Formula  Symmetry  System  Theory  Remark  Result
monoclinic HfO2  P21/c  interstitial C, net spin 0 μB at charge +2 and 1 μB at charge +1  HSE  the host also self-traps holes; such barriers missed their lab check, and real ones can be far lower  classical hole trapping barrier from configuration-coordinate potential energy curves, defect charge +1 before capture 0.56 eV; nonradiative hole capture barrier in the Marcus approximation, charge state +1 before capture 0.69 eV
Σ5 (310)[001] symmetric tilt coincidence-site-lattice boundary in CsCl-type RhAl with Ti occupying the Rh site  -  one solute atom per 0.84 nm²  RPBE  not checked against measurements  Rice-Wang change in cleavage work per impurity atom (negative when embrittling), impurity at its minimum-energy site on either cleaved surface 0.05 eV
O vacancy capturing one H in amorphous In-Ga-O (In:Ga = 3:1)  -  mean over sites  HSE  a learned potential made the glass; not checked against measurements; leaves out levels buried in the valence band, so may be too shallow; some of its traps are shallow in r2SCAN, and may ionise in a larger cell  filled KS defect level vs. CBM, q = -1 -0.53 eV
elementary step BH2Br* + * → BH2* + Br* on Mo(111)  -  -  harmonic transition-state theory on r2SCAN+rVV10//rev-vdW-DF2  the same calculation in rev-vdW-DF2 missed its lab check on barriers; no saddle, as the path falls straight to the products; a reactant or product has no intact minimum  log10 k_b (s⁻¹ per site, unit coverages) at 300 °C -4.0
NbI5 adsorbed on Si-terminated NbSi2(10-12)  -  -  rev-vdW-DF2  this method missed its lab check on binding energies; some starts fell apart, so it may be short-lived  ΔG_ads (harmonic approximation, 200 °C, 10 Pa) -2.08 eV; ΔG_ads (harmonic approximation, 300 °C, 10 Pa) -1.79 eV; ΔG_ads (harmonic approximation, 400 °C, 10 Pa) -1.50 eV
PSG with a cation fraction P/(P + Si) of 1/9 (model Si32P4O74)  -  reaction Si-O + H2 → Si-H + H-O of one molecule with one Si-O bond, at one 1.63 Å bond picked for a low transition state, with the attacked Si bonded to 4 O, and the leaving O to 2 Si at an angle of 127° to the bond  PBE0-D3(BJ) on r2SCAN+rVV10 geometries  barely checked against measurements; the glass is a bond-switching model; probably about 0.2 eV too low, to judge by coupled cluster on molecules  relative TS energy ΔE_TS (w.r.t. the gas-phase reactant and guest-free glass) 1.98 eV; barrier height from the molecule's lowest-energy configuration adjacent to the bond 2.11 eV
InN  -  Ta dopant on an In site, with the pure elements as reservoirs  rev-vdW-DF2 with HSE06 band edges  an unsure finite-size correction; not checked against measurements  formation energy for E_F in the middle of the band gap -4.80 eV; lowest-formation-energy charge state at midgap 2 e
Si3Ge (P-4m2) containing 1.5×10²¹ Ga atoms/cm³ in place of 12.5% of the Ge atoms  -  ordered alloy, periodic array of neutral dopants, at the undoped r2SCAN lattice, no spin-orbit coupling  LAK on r2SCAN geometries  the same calculation in HSE06 missed its lab check  m_opt (pristine host, rigid-band model, equal hole density) 0.389 mₑ; unscreened Drude plasma frequency of the pure host with equivalent rigid-band hole doping 2.31 eV
VCl4  P21/c  -  rev-vdW-DF2  not checked against measurements; open d shells are described poorly without a U  E_form -1.30 eV atom⁻¹
N on O's site in amorphous InGaZnO4  -  at an O site originally bonded to Ga at 1.85 Å, Zn at 2.05 Å, In at 2.16 Å, In at 2.55 Å  HSE  a learned potential made the glass; not checked against measurements, and a related check on crystals missed; one site in one model  (1+/1-) thermodynamic transition level above the valence band edge 1.55 eV
dissociative electron attachment to gas-phase YBr3 yielding YBr2⁻ + Br  -  -  CCSD(T)//ωB97X-D3(BJ)  not checked against measurements  thermochemical reaction threshold ΔE(0 K) 2.89 eV
SiH4 on a suspended single layer of MoS2  -  coverage 0.72 per nm², intact  RPBE-D3//r2SCAN+rVV10  not checked against measurements  adsorption energy E_ads (negative = exothermic) -0.22 eV